First-principles data

- Ta₃CN₂ (space group Imm2), (010)-oriented surface, 9.0 Å slab: DFT (PBEsol) surface energy per unit area 3.81 J/m²
- delta1-molybdenum mononitride, (11-20)-oriented surface, 8.5 Å slab: r2SCAN meta-GGA (remark: doubtful: it includes the strain energy of another functional's geometry) surface energy per unit area 2.03 J/m²
- wolframite-type scandium orthotantalate, (001)-oriented surface, 7.7 Å slab: PET-OMAD-S (machine-learned potential) surface energy per unit area 1.51 J/m²
- ordered GaP₀.₂As₀.₄Sb₀.₄ (space group R3m), (11-20)-oriented surface, 8.2 Å slab: PET-OMat-S (machine-learned potential) surface energy per unit area 0.44 J/m²
- HfPdSi (space group Pnma), (010) surface, 7.7 Å film: PW91 (remark: doubtful: it includes the strain energy of another functional's geometry) surface energy per unit area 2.23 J/m²
- TiO₂ (titanium(IV) oxide) (space group Pnma), (001)-oriented surface, 13.5 Å slab: PBEsol+U (remark: doubtful: it includes the strain energy of another functional's geometry) surface energy per unit area 0.84 J/m² [observed: TiO2 (rutile, P42/mnm): mean surface energy 2.2 J/m² (surface enthalpy)]
- CuAuSb (space group Pmm2), (010)-oriented surface, 14.7 Å slab: PET-OMat-S (machine-learned potential) surface energy per unit area 0.59 J/m²
- PtHfGe₂ (space group Pmn2₁), (100)-oriented surface, 7.6 Å slab: optB86b-vdW (remark: doubtful: it includes the strain energy of another functional's geometry) surface energy per unit area 1.60 J/m²
- Cd₄LaNaP₄ (space group P2/m), (100)-oriented surface, 21.0 Å slab: SevenNet-0 (machine-learned potential) surface energy per unit area 0.32 J/m²
- CuRhF₈ (space group Imm2), (100)-oriented surface, 6.2 Å slab: r2SCAN+rVV10 (remark: doubtful: it includes the strain energy of another functional's geometry) surface energy per unit area 1.01 J/m²
- SnGe₂STe₂ (space group Cm), (010)-oriented surface, 8.4 Å slab: DFT (PBE) surface energy per unit area 0.22 J/m²
- Mg₂CaSb₂ (space group P-3m1), (0001)-oriented surface, 7.6 Å slab: RPBE (remark: doubtful: it includes the strain energy of another functional's geometry) surface energy per unit area 0.47 J/m²
- PbCdPt (space group F-43m), (110)-oriented surface, 4.6 Å slab: MACE-MPA-0 (machine-learned potential) surface energy per unit area 0.51 J/m²
- ordered W₀.₅Mo₀.₅ (space group Imma), (001)-oriented surface, 18.0 Å slab: PET-OMat-S (machine-learned potential) surface energy per unit area 2.99 J/m²
- MoNb (space group Cmmm), (100)-oriented surface, 6.5 Å slab: PET-MAD-S 1.6 (machine-learned potential) surface energy per unit area 3.00 J/m²
- B1 columbium carbide, (001)-oriented surface, 11.2 Å slab: WC (remark: doubtful: it includes the strain energy of another functional's geometry) surface energy per unit area 1.72 J/m² [observed: NbC (Fm-3m): mean surface energy 2.35 J/m²]
- Al₂NiRu (space group P4/mmm), (110)-oriented surface, 8.4 Å slab: DFT-LDA (remark: doubtful: it includes the strain energy of another functional's geometry) surface energy per unit area 2.30 J/m²
- trigonal Te (space group P3121), (10-11) surface, 5.3 Å film: DFT (PBE) surface energy per unit area 0.44 J/m²
- Ga₃AsSb₂ (space group I-4m2), (100)-oriented surface, 6.3 Å slab: AM05 (remark: doubtful: it includes the strain energy of another functional's geometry) surface energy per unit area 0.55 J/m²
- Al₄WTi (space group Amm2), (010)-oriented surface, 7.7 Å slab: r2SCAN+SOC (remark: doubtful: it includes the strain energy of another functional's geometry) surface energy per unit area 1.89 J/m²
- rocksalt magnesium selenide (space group Fm-3m), (001)-oriented surface, 13.6 Å slab: DFT-LDA surface energy per unit area 0.48 J/m²
- ordered W₀.₂Mo₀.₈C (space group Amm2), (010)-oriented surface, 21.7 Å slab: DFT (PBE) (remark: doubtful: it includes the strain energy of another functional's geometry) surface energy per unit area 3.45 J/m²
- LiAlSi (space group P4/nmm), (001) surface, 13.2 Å film: DFT (PBEsol) surface energy per unit area 0.42 J/m²
- ZrCs₂PAs (space group Immm), (010)-oriented surface, 10.7 Å slab: r2SCAN+SOC (remark: doubtful: it includes the strain energy of another functional's geometry) surface energy per unit area 0.26 J/m²